{"formula": "Pd3PtGe2Sn2", "sg": "Pm", "xc": "SevenNet-l3i5 (machine-learned potential)", "formation energy per atom [eV atom⁻¹]": -0.49}
{"formula": "MgAl2S2Se2", "sg": "R-3m", "xc": "HSE06", "calculated Eg [eV]": 3.36}
{"formula": "ZrMoCN", "sg": "R3m", "xc": "PBE", "average volume per atom [A^3/atom]": 11.4}
{"formula": "Co3Mn2S2", "sg": "R-3m", "case": "ε_biax = -4.5% in the (0001) plane", "xc": "PBEsol", "lattice parameter along the a axis [Å]": 4.798, "unit-cell parameter c [Å]": 12.44, "ρ [g/cm³]": 7.047, "average nearest-neighbour interatomic distance [Å]": 2.213, "minimum first-shell coordination distance d_min of Mn [Å]": 2.399, "first-shell Mn bond distance (max.) [Å]": 2.541}